Calculated properties

La3In2Ga2(010) surface (space group C2/m, no. 12), d_slab = 4.1 Å by optB88-vdW => calculated band gap 0.00 eV
Sc6PtSe2(10-10) surface (space group P-62m, no. 189), d_slab = 19.4 Å by MS-B86bl => work function 3.13 eV
FeBi2(101) surface (space group I4/mcm, no. 140), d_slab = 6.5 Å by DFT-PBEsol => surface energy 0.51 J/m2
Ba2Ag3In6 (space group P-62m), (10-10) surface, 7.4 Å film by DFT-r2SCAN => mean distance to the nearest neighbour 2.902 Å, distance between the film's outermost nuclei 5.068 Å, shortest distance between two atoms 2.658 Å
SrMgSe2(10-10) surface (space group R-3m, no. 166), d_slab = 9.5 Å by DFT-HSE06 (remark: doubtful: the cells may differ in a second way, such as a distortion that only some of them made, so their differences needn't come from the stated change) => electron affinity 3.17 eV
Cu2SnP2(11-20) surface (space group P-3m1, no. 164), d_slab = 5.7 Å by optPBE-vdW => work function 4.74 eV
Ga8Al3 (space group C2/m, no. 12) by PBEsol+SOC => density of states within about 0.4 eV of the Fermi level 0.371 states/eV per atom
HfCoSi3 (space group Cmmm) by DFT-PBEsol (remark: without LO-TO splitting) => top optical phonon 531 cm-1
CdZn2Se3(10-10) surface (space group P31m, no. 157), d_slab = 6.1 Å by DFT-HSE06 => surface energy 0.32 J/m2
Y5Ir2Ga (space group Fmmm, no. 69), mercury atom occupying a gallium lattice site, site fraction 1/4 by BEEF-vdW => density of states within about 0.4 eV of the Fermi level 0.944 states/eV per atom
TlHgInCl6 (space group P312), neutral Cl interstitial, 27-atom cell by DFT-PBEsol => net spin moment of the cell 1 μB, largest spin moment on one atom 0.280 μB
W3Se2Te4 (space group P-6m2, no. 187), neutral vacancy on the tungsten sublattice (next to 6 Se), 36-atom supercell, referenced to the pure elements by DFT-r2SCAN (remark: doubtful: it includes the strain energy of another functional's geometry) => defect formation energy 4.46 eV
SrMgAg2Zn2 (space group P-3m1, no. 164) by DFT-PBEsol => energy of formation -0.23 eV/atom
Nb4Mo(101) surface (space group I4/m, no. 87), d_slab = 8.8 Å by DFT-r2SCAN => density of states within about 0.2 eV of the Fermi level 1.052 states/eV per atom
VW4Si10 (space group Fmmm, no. 69), neutral vacancy on the tungsten sublattice (site 2 of 2), 45-atom supercell, referenced to the pure elements by rev-vdW-DF2 (remark: doubtful: it includes the strain energy of another functional's geometry) => defect formation energy 3.29 eV
ordered WSe0.5Te1.5 (space group P2_1/m, no. 11), sheet, number of layers: 1 by rev-vdW-DF2 => calculated band gap 1.20 eV
CrW7B8 (space group C2) by BEEF-vdW => density of states within about 0.4 eV of the Fermi level 0.387 states/eV per atom, energy of mixing from CrB and WB in the I41/amd structure 4.110 meV/atom
Ta2MnCuPt12 (space group I4/mmm, no. 139) by SevenNet-0 (machine-learned potential) => shear modulus (Hill average) 47.20 GPa, Young's modulus (Hill average) 132.7 GPa, highest zone-centre vibration of the computed cell 163.4 cm⁻¹, energy of mixing from TaMnPt6 and TaCuPt6 in the P4/mmm structure -0.980 meV/atom, Poisson's ratio (Hill average) 0.405, longitudinal speed of sound in a polycrystal 3.965 km/s
ordered Cd0.25Zn0.75Te(010) surface (space group Cm, no. 8), d_slab = 6.5 Å by DFT-r2SCAN => ionization energy 5.47 eV
Sr2AgGa(110) surface (space group P4/mmm, no. 123), d_slab = 13.5 Å by AM05 (remark: doubtful) => density of states within about 0.2 eV of the Fermi level 0.779 states/eV per atom
CuAg3Sb4 (space group Cm) by PET-OMat-S (machine-learned potential) => energy of formation 0.12 eV/atom
CuNiV2O7 (space group Cc, no. 9) by DFT-PBEsol (remark: doubtful: the gap is so narrow that the bands may be crossed or inverted) => calculated band gap 0.05 eV
TaAu2Cu (space group P4/mmm, no. 123) by EAM (force field) (remark: doubtful: it relaxed to a cell whose proportions differ from the given one's by over 8%) => lowest optical phonon at the zone centre (negative if imaginary) 75.77 cm⁻¹
In3Se(10-10) surface (space group R-3m, no. 166), d_slab = 6.8 Å by DFT (LDA) (remark: doubtful: it includes the strain energy of another functional's geometry) => surface energy 0.43 J/m2